PBEsol, at 300 K with vibrations predicts that Hf3Si2 (space group P4/mbm) has a vibrationally corrected PBEsol equilibrium volume at 300 K of 17.70 Å^3/atom. G0W0 with spin-orbit coupling predicts that NbO2I (space group Ama2) has a theoretical band-gap energy of 2.23 eV. an independent-particle absorption spectrum (r²SCAN, shifted to HSE06's gap) predicts that AgTiO(AsO4) (space group P21/c) has a birefringence at a wavelength of 589 nm of 0.192, a n(589 nm) of 2.10 and a theoretical offset of the absorption edge above E_g of 0.22 eV. r2SCAN meta-GGA gives ZrFeP (space group Pnma) a theoretical band-gap energy of 0.00 eV.